Computed values

r2SCAN meta-GGA run on Na2CdSTe (space group P3m1), +3.38% shear, axes [1-100] and [0001] finished: energy relative to the unstrained cell = 1.411 meV/atom, shear stress = 0.510 GPa
PBEsol+DMFT run on Ti6O (space group P-31m), [11-20] axis strained uniaxially by +1% finished: largest lasting moment of a d shell in the paramagnet = 0.139 μB, largest instantaneous moment of a d shell = 1.652 μB, mass enhancement of the quasiparticles = 1.253
rev-vdW-DF2 run on CdZn5STe3Se2 (space group Cm) finished: volume = 26.7 Å³/atom
HSE06 hybrid DFT run on InGaAsP (space group P-4m2), [001] axis strained uniaxially by -0.75% finished: lattice constant a = 4.094 Å, lattice constant c = 11.54 Å, density = 4.985 g/cm³, mean distance to the nearest neighbour = 2.477 Å, shortest distance from P to its first shell of neighbours = 2.415 Å, longest distance from P to its first shell of neighbours = 2.544 Å
rSCAN run on zinc-blende ZnO, [001] axis strained uniaxially by -2.4% finished: calculated band gap = 1.09 eV [lab value: unstrained ZnO (zinc blende, F-43m): band gap 3.27 eV]
GGA-PBEsol run on Nb2SnS6 (space group P-3m1) finished: density of states within about 0.2 eV of the Fermi level = 0.481 states/eV per atom
BLYP run on wurtzite MgSe (space group P6_3mc), -4.5% biaxial (10-10) strain at constant perpendicular cell length finished: lowest optical phonon at the zone centre (negative if imaginary) = 66.85 cm⁻¹
HSE06 hybrid DFT run on LiNbO3-type ZnSnO3 finished: formation energy = -1.62 eV/atom
SCAN run on MgIn2HfO6 (space group R3) (remark: doubtful: it includes the strain energy of another functional's geometry) finished: formation energy = -2.67 eV/atom
LAK run on ZnTe (space group P6_422), [0001] axis strained uniaxially by +0.75% finished: calculated smallest direct gap = 1.007 eV [lab value: unstrained ZnTe (cubic, F-43m): band gap 2.2 eV (298 K)]
PET-OMat-S (machine-learned potential) run on Mg2SiSe4 (space group I-42m) finished: lowest optical phonon at the zone centre (negative if imaginary) = 54.81 cm⁻¹
HSE06 hybrid DFT run on cubic Heusler Mn3Ga (remark: not the ground state) finished: magnetic moment = 3.16 μB/atom [lab value: Mn3Ga (cubic D0_3, Fm-3m): saturation moment per atom 0.133 μB (film, 300 K, on V-buffered MgO, possible atomic disorder)]
PET-OMAD-S (machine-learned potential) run on BaPbHf2O6 (space group Imm2) finished: shear modulus (Hill average) = 75.77 GPa, Young's modulus (Hill average) = 192.8 GPa, Poisson's ratio (Hill average) = 0.272, longitudinal speed of sound in a polycrystal = 5.097 km/s, transverse speed of sound in a polycrystal = 2.851 km/s, elastic Debye temperature = 390.1 K
HSE06 hybrid DFT run on Ba2Ra4As3I3 (space group P-1) finished: mean distance from Ba to its 3 nearest neighbours = 3.277 Å
GGA-PBEsol run on Ca2AuAg (space group P4/mmm) finished: resistivity times mean free path, ρλ (mean over directions) = 9.434 10⁻¹⁶ Ω m², resistivity times mean free path, ρλ (in the basal plane) = 9.423 10⁻¹⁶ Ω m², resistivity times mean free path, ρλ (along c) = 9.455 10⁻¹⁶ Ω m², Poisson's ratio (Hill average) = 0.314, longitudinal speed of sound in a polycrystal = 3.385 km/s, transverse speed of sound in a polycrystal = 1.762 km/s
PBEsol+SOC run on In2AlAs3 (space group P3m1), on the lattice of In2AlSb3 finished: calculated band gap = 0.00 eV
GGA-PBEsol run on CdSiN2 (space group I-42d), at a pressure of 20 GPa finished: lowest optical phonon at the zone centre (negative if imaginary) = 128.2 cm⁻¹, mean electronic relative permittivity = 5.558, long-wavelength refractive index (mean over directions) = 2.357
r2SCAN meta-GGA run on LiMnSb (space group P4/nmm) (remark: not the ground state; doubtful) finished: formation energy = -0.41 eV/atom
PET-OMAD-S (machine-learned potential) run on La4Ag3Zn (space group P4/mmm), at a pressure of 4 GPa (remark: doubtful: it relaxed to a cell whose proportions differ from the given one's by over 8%; without LO-TO splitting) finished: highest zone-center phonon = 141 cm-1
TASK run on CsRbCa2Sb2 (space group P4mm) finished: electron effective mass = 0.81 m_e
r2SCAN+D3(BJ) run on ScAgTe2 (space group P-4m2) finished: energy relative to the P-3m1 structure = 100.1 meV/atom
r2SCAN meta-GGA run on Cs2La2ZnCdSe6 (space group Amm2) finished: electron effective mass = 0.32 m_e
SevenNet-0 (machine-learned potential) run on LaIrGe3 (space group I4mm) finished: formation energy = -0.72 eV/atom
HSE06 hybrid DFT run on Mg5CdZn2O8 (space group P4/mmm), at a pressure of 2.5 GPa finished: lattice constant a = 3.045 Å, lattice constant c = 17.12 Å, density = 5.155 g/cm³, mean distance to the nearest neighbour = 2.077 Å, shortest distance from O to its first shell of neighbours = 2.044 Å, longest distance from O to its first shell of neighbours = 2.354 Å